Q: What does rigid-ion Morse (force field) give for Mg2ZrTi3O10 (space group Cm, no. 8)?
A: The isotropic aggregate V_S is 4.375 km s⁻¹ and the Debye characteristic temperature from elastic data is 632.5 K.

Q: What does HISS give for B4P2AsSb (space group P-4m2)?
A: The isotropic aggregate V_S is 5.607 km s⁻¹ and the Debye characteristic temperature from elastic data is 772.4 K.

Task: estimate the r²SCAN result for Al3PAsSb (space group P3m1, no. 156).
Answer: isotropic aggregate V_S 3.427 km s⁻¹ and Debye characteristic temperature from elastic data 392.3 K

Task: estimate the PBEsol result for K2SnHfTeSe3 (space group Pm, no. 6).
Answer: isotropic aggregate V_S 1.977 km s⁻¹ and Debye characteristic temperature from elastic data 212.5 K

Q: What does PBEsol give for Cd2VO4 (space group C2/m, no. 12)?
A: The isotropic aggregate V_S is 2.394 km s⁻¹ and the Debye characteristic temperature from elastic data is 341.5 K.

Task: estimate the PBEsol result for Mg2AsN3 (space group Cmc21, no. 36).
Answer: isotropic aggregate V_S 4.300 km s⁻¹ and Debye characteristic temperature from elastic data 621.9 K

Q: What does PBEsol give for Cs2CaTe2 (space group Ibam, no. 72)?
A: The isotropic aggregate V_S is 1.067 km s⁻¹ and the Debye characteristic temperature from elastic data is 98.25 K.

Q: What does SevenNet-0 (machine-learned potential) give for Mg2Sc3TiC2Sn2 (space group Fmmm, no. 69)?
A: The isotropic aggregate V_S is 3.048 km s⁻¹ and the Debye characteristic temperature from elastic data is 391.0 K.

Task: estimate the PBEsol result for Pt2Ag3Au3 (space group Fmmm).
Answer: isotropic aggregate V_S 1.528 km s⁻¹ and Debye characteristic temperature from elastic data 203.2 K

Q: What does PET-MAD-S 1.6 (machine-learned potential) give for Sr4Sc4In3Ga (space group I4mm, no. 107)?
A: The isotropic aggregate V_S is 2.252 km s⁻¹ and the Debye characteristic temperature from elastic data is 236.3 K.

Q: What does PBEsol give for BaMgLa2O5 (space group Immm, no. 71)?
A: The isotropic aggregate V_S is 2.959 km s⁻¹ and the Debye characteristic temperature from elastic data is 396.7 K.

Task: estimate the LDA result for La4Se3O (space group Pm-3m).
Answer: isotropic aggregate V_S 2.553 km s⁻¹ and Debye characteristic temperature from elastic data 291.5 K

Task: estimate the PET-OMAD-S (machine-learned potential) result for RbKNa2MgZn3P4 (space group Cm, no. 8).
Answer: isotropic aggregate V_S 2.424 km s⁻¹ and Debye characteristic temperature from elastic data 285.2 K

Q: What does PET-OMAD-S (machine-learned potential) give for ordered K1.75Na0.25Se (space group P-43m, no. 215)?
A: The isotropic aggregate V_S is 1.785 km s⁻¹ and the Debye characteristic temperature from elastic data is 181.1 K.

Q: What does PET-OMat-S (machine-learned potential) give for ordered HfTe0.75Se0.25 (space group C2, no. 5)?
A: The isotropic aggregate V_S is 2.300 km s⁻¹ and the Debye characteristic temperature from elastic data is 269.8 K.

Q: What does PET-OMat-S+D3(BJ) (machine-learned potential) give for Hg3Al3S3I2Br (space group P31m)?
A: The isotropic aggregate V_S is 1.431 km s⁻¹ and the Debye characteristic temperature from elastic data is 155.0 K.

Q: What does PBEsol give for ordered Ga0.4Al0.6Sb (space group Imm2, no. 44)?
A: The isotropic aggregate V_S is 2.504 km s⁻¹ and the Debye characteristic temperature from elastic data is 269.7 K.

Task: estimate the PBEsol result for Ca2MnNi2 (space group C2/m, no. 12).
Answer: isotropic aggregate V_S 2.773 km s⁻¹ and Debye characteristic temperature from elastic data 347.2 K

Task: estimate the PET-OMAD-S (machine-learned potential) result for Rb2K2BeAsP (space group R3m, no. 160).
Answer: isotropic aggregate V_S 1.517 km s⁻¹ and Debye characteristic temperature from elastic data 156.0 K

Q: What does r²SCAN give for Ca2CrMoO8 (space group I-4m2, no. 119)?
A: The isotropic aggregate V_S is 2.982 km s⁻¹ and the Debye characteristic temperature from elastic data is 409.5 K.

Q: What does r²SCAN give for Li2ZnSiSe2S2 (space group C2, no. 5)?
A: The isotropic aggregate V_S is 2.558 km s⁻¹ and the Debye characteristic temperature from elastic data is 308.1 K.

Task: estimate the PET-OMat-S+D3(BJ) (machine-learned potential) result for Sr2CuPdCl8 (space group Fmmm, no. 69) (remark: not the ground state).
Answer: isotropic aggregate V_S 1.877 km s⁻¹ and Debye characteristic temperature from elastic data 215.5 K

Task: estimate the PBEsol result for In5NAs4 (space group Imm2).
Answer: isotropic aggregate V_S 2.180 km s⁻¹ and Debye characteristic temperature from elastic data 247.9 K

Q: What does PBEsol give for RhScAl2S6 (space group R-3, no. 148)?
A: The isotropic aggregate V_S is 3.631 km s⁻¹ and the Debye characteristic temperature from elastic data is 457.0 K.

Q: What does MACE-MPA-0 (machine-learned potential) give for InAl7N5As3 (space group Pm, no. 6)?
A: The isotropic aggregate V_S is 3.184 km s⁻¹ and the Debye characteristic temperature from elastic data is 429.7 K.

Q: What does MACE-MPA-0 (machine-learned potential) give for La4NiPt3Si4 (space group C2)?
A: The isotropic aggregate V_S is 1.885 km s⁻¹ and the Debye characteristic temperature from elastic data is 224.7 K.

Q: What does PBEsol give for BeCu2GeTe2Se2 (space group C2, no. 5)?
A: The isotropic aggregate V_S is 2.314 km s⁻¹ and the Debye characteristic temperature from elastic data is 272.9 K.

Task: estimate the PET-OMat-S (machine-learned potential) result for Nb2CoPd3 (space group C2, no. 5).
Answer: isotropic aggregate V_S 2.451 km s⁻¹ and Debye characteristic temperature from elastic data 329.6 K

Q: What does PBEsol give for Cu2AgAl3O6 (space group C2/m, no. 12)?
A: The isotropic aggregate V_S is 3.716 km s⁻¹ and the Debye characteristic temperature from elastic data is 569.5 K.

Q: What does PBEsol give for ZrPbO4 (space group Cmmm, no. 65)?
A: The isotropic aggregate V_S is 3.070 km s⁻¹ and the Debye characteristic temperature from elastic data is 430.6 K.

Q: What does r²SCAN give for ScBiSe3 (space group P21/m, no. 11)?
A: The isotropic aggregate V_S is 1.621 km s⁻¹ and the Debye characteristic temperature from elastic data is 176.6 K.

Q: What does B3LYP give for Ba2Sr2AsSe2I (space group P2/m, no. 10)?
A: The isotropic aggregate V_S is 2.086 km s⁻¹ and the Debye characteristic temperature from elastic data is 205.4 K.